compound  functional  cell volume per atom [Å3/atom]
CsCl-type YCu  DFT-r2SCAN  21